Calculated properties

Task: estimate the ωB97M-V/SMD//B3LYP-D4 result for the intermediate in the aqueous cleavage of the B-O bond of B(OH)F-OSi(OH)3 (a cluster model of borosilicate glass) by H2PO4⁻ (3 further explicit waters, etchant at 1 mol/L, associative path; at this point: adduct).
Answer: bond order (Wiberg) of the B–O linkage to the departing fragment 0.81, IAO net charge q(B) of the central atom 0.94 e and q_IAO(leaving O) -0.92 e

Q: What does ωB97M-V/SMD//B3LYP-D4 give for the intermediate in the aqueous cleavage of the B-O bond of B(OH)F-OSi(OH)3 (a cluster model of borosilicate glass) by H2F3⁻ (3 further explicit waters, etchant at 1 mol/L, associative path; at this point: adduct)?
A: The bond order (Wiberg) of the B–O linkage to the departing fragment is 0.80, the IAO net charge q(B) of the central atom is 1.01 e and the q_IAO(leaving O) is -0.92 e.

Task: estimate the ωB97M-V/SMD//B3LYP-D4 result for the second transition state in the aqueous cleavage of the B-O bond of B(OH)2-OSi(OH)3 (a cluster model of borosilicate glass) by HF (1 further explicit water, etchant at 1 mol/L, associative path; at this point: H transfer).
Answer: bond order (Wiberg) of the B–O linkage to the departing fragment 0.76, IAO net charge q(B) of the central atom 0.93 e and q_IAO(leaving O) -0.92 e